First-principles data

1. rutile SnO2 (space group P42/mnm), N on O's site, net spin 1 μB at charge +4 and 2 μB at charge +3, in a metastable form at charge +4: DD-r2SCAN (remark: it has rearranged away from the named sites; the same atoms are lower as another defect; one charge is never the lowest (negative U); an unsure charge correction; one vibration describes it poorly; from an extrapolated curve; such barriers missed their lab check, and real ones can be far lower) Marcus capture barrier (electron capture at charge +4) 0.04 eV, Marcus capture barrier (hole capture at charge +3) 0.38 eV